| formula | case | functional | remark | log10(r_net / s⁻¹) per site at 150 °C, competing reactions neglected | log10(r_net / s⁻¹) per site at 250 °C, competing reactions neglected | log10(r_net / s⁻¹) per site at 350 °C, competing reactions neglected |
|---|---|---|---|---|---|---|
| a-SiO₂ slab with 4.1 surface OH per nm² | reaction O-H* + TiCl4 → O-TiCl3* + HCl at a full inhibitor layer of acetic acid (bound by AcOH + OH* → C2H3O2* + H2O; 3.4 per nm²), in-plane cell area 1.45 nm², pressure of the gas 10 Pa | transition-state theory on rev-vdW-DF2//r2SCAN+rVV10 | not checked against measurements; one patch of a glass that a learned potential made; the slab has a lower form; with estimated vibrations | -9.5 | -7.8 | -6.6 |